DFT (r2SCAN) predicts that YScAl2N4 [Pmmm] (remark: doubtful: the cell and its end members may not have kept one structure) has a formation energy referenced to the Pmmm phases of YSc₃N₄ and YAl₃N₄ of 164.2 meV atom⁻¹.